compound & symmetry & case & functional & remark & result \\
\hline
NbMo2RuN4 & P3m1 & - & DFT (r2SCAN) & - & mean density of states in a window of roughly ±0.4 eV centred on E_F 0.447 states/eV per atom \\
Zr3Hf2TiGe2P & Amm2 & - & DFT (LDA) & doubtful: it includes the strain energy of another functional's geometry & ΔH_f -0.96 eV/atom \\
Hf2FeCu(110) surface & P4/mmm & d_slab = 8.8 Å & DFT (PBEsol) & - & work function φ 4.10 eV \\
Fe6CoPt2Ni & P4mm & - & DFT (PBEsol) & - & polycrystalline shear wave velocity 2.723 km s⁻¹; Debye temperature from elastic wave velocities 396.4 K \\
L10 CoPt & - & Bi_{Co}, substituted fraction x = 1/16 & DFT (PBEsol) & - & lattice parameter a 2.685 Å; lattice constant c 3.711 Å; average nearest-neighbor distance at the 12-coordinate dopant site 2.780 Å; relative change in mean atomic volume 3.273 % \\
Cu2Al3 & P-3m1 & Pd_{Cu}, substituted fraction x = 1/12 & MGGAC & - & mean density of states in a window of roughly ±0.4 eV centred on E_F 0.231 states/eV per atom \\
IrCo2Pt(100) surface & P4/nmm & d_slab = 7.4 Å & DFT (PBEsol) & - & mean density of states in a window of roughly ±0.2 eV centred on E_F 1.582 states/eV per atom; electron spin polarization in an energy window around E_F -20.79 %; largest atomic spin magnetic moment 1.884 μB \\
ScSe5 & Cmcm & - & HSE06+D3(BJ) & doubtful & mean density of states in a window of roughly ±0.4 eV centred on E_F 0.211 states/eV per atom \\